DFT results

Calculations on Nb2FeCo2 in Immm with PBEsol yield a volume per atom of 13.4 Å³ per atom.